Computed values

Ce3Tl5 (Cmcm, orthorhombic) by r2SCAN meta-GGA -> partial DOS of Ce 5d states at EF per eV and Ce atom 0.82, partial DOS of Ce 4f states at EF per eV and Ce atom 0.38, partial DOS of Tl 6s states at EF per eV and Tl atom 0.028, partial DOS of Tl 6p states at EF per eV and Tl atom 0.33
nitinol (TiNi) (Pnma, orthorhombic) by r2SCAN meta-GGA -> partial DOS of Ti 3d states at EF per eV and Ti atom 0.69, partial DOS of Ni 3d states at EF per eV and Ni atom 0.23
TiSbS4 (C2/m, monoclinic) by r2SCAN+rVV10 -> partial DOS of Ti 3d states at EF per eV and Ti atom 0.79, partial DOS of Sb 5s states at EF per eV and Sb atom 0.34, partial DOS of Sb 5p states at EF per eV and Sb atom 0.033, partial DOS of S 3p states at EF per eV and S atom 0.20
Sc8Ni2Au (C2/m) by r2SCAN meta-GGA -> partial DOS of Sc 3d states at EF per eV and Sc atom 0.77, partial DOS of Ni 3d states at EF per eV and Ni atom 0.25, partial DOS of Au 5d states at EF per eV and Au atom 0.065
Ni14PtSn (Amm2, orthorhombic) by r2SCAN meta-GGA -> partial DOS of Ni 3d states at EF per eV and Ni atom 0.98, partial DOS of Pt 5d states at EF per eV and Pt atom 0.35, partial DOS of Sn 5s states at EF per eV and Sn atom 0.068, partial DOS of Sn 5p states at EF per eV and Sn atom 0.19
Au8Ge2Bi (C2/m) by r2SCAN meta-GGA -> partial DOS of Au 5d states at EF per eV and Au atom 0.11, partial DOS of Ge 4s states at EF per eV and Ge atom 0.10, partial DOS of Ge 4p states at EF per eV and Ge atom 0.52, partial DOS of Bi 6s states at EF per eV and Bi atom 0.014, partial DOS of Bi 6p states at EF per eV and Bi atom 0.56
Sr3MgPd8 (R3m, rhombohedral) by r2SCAN meta-GGA -> partial DOS of Sr 4d states at EF per eV and Sr atom 0.30, partial DOS of Pd 4d states at EF per eV and Pd atom 0.58
VFe9Al2 (P4/mmm, tetragonal) by r2SCAN meta-GGA -> partial DOS of V 3d states at EF per eV and V atom 0.67, partial DOS of Fe 3d states at EF per eV and Fe atom 0.38, partial DOS of Al 3p states at EF per eV and Al atom 0.21
RhBi2 (C2/m, monoclinic) by r2SCAN+rVV10 -> partial DOS of Rh 4d states at EF per eV and Rh atom 0.49, partial DOS of Bi 6s states at EF per eV and Bi atom 0.036, partial DOS of Bi 6p states at EF per eV and Bi atom 0.45
LaSbO (I4/mmm) by r2SCAN meta-GGA -> partial DOS of La 5d states at EF per eV and La atom 0.078, partial DOS of La 4f states at EF per eV and La atom 0.056, partial DOS of Sb 5s states at EF per eV and Sb atom 0.035, partial DOS of Sb 5p states at EF per eV and Sb atom 0.41, partial DOS of O 2p states at EF per eV and O atom 0.016
ScFe4Ru (F-43m) by r2SCAN meta-GGA -> partial DOS of Sc 3d states at EF per eV and Sc atom 0.17, partial DOS of Fe 3d states at EF per eV and Fe atom 0.095, partial DOS of Ru 4d states at EF per eV and Ru atom 0.29
Ca7Cu3 (P6_3mc, hexagonal) by r2SCAN meta-GGA -> partial DOS of Ca 3d states at EF per eV and Ca atom 0.55, partial DOS of Cu 3d states at EF per eV and Cu atom 0.045
Rb(O2)2 (Cmce, orthorhombic) by r2SCAN meta-GGA -> partial DOS of O 2p states at EF per eV and O atom 0.48
RuPtSb6 (C2/m) by r2SCAN+rVV10 -> partial DOS of Ru 4d states at EF per eV and Ru atom 0.003, partial DOS of Pt 5d states at EF per eV and Pt atom 0.005, partial DOS of Sb 5s states at EF per eV and Sb atom 0.001, partial DOS of Sb 5p states at EF per eV and Sb atom 0.001
Y8Ge5Bi (I-4, tetragonal) by r2SCAN meta-GGA -> partial DOS of Y 4d states at EF per eV and Y atom 0.78, partial DOS of Ge 4s states at EF per eV and Ge atom 0.006, partial DOS of Ge 4p states at EF per eV and Ge atom 0.066, partial DOS of Bi 6s states at EF per eV and Bi atom 0.005, partial DOS of Bi 6p states at EF per eV and Bi atom 0.060
MoMnRh14 (P4/mmm) by r2SCAN meta-GGA -> partial DOS of Mo 4d states at EF per eV and Mo atom 0.62, partial DOS of Mn 3d states at EF per eV and Mn atom 0.45, partial DOS of Rh 4d states at EF per eV and Rh atom 1.13